Simulation summary

| formula | symmetry | case | functional | volume [Å^3/atom] |
|---|---|---|---|---|
| tetragonal BaSrRuTiO6 | P4/nmm | - | PBE | 12.6 |
| monoclinic IrPdNi2Si2Ge2 | Pm | +1.5% biaxial strain in the (001) plane | PBEsol | 14.0 |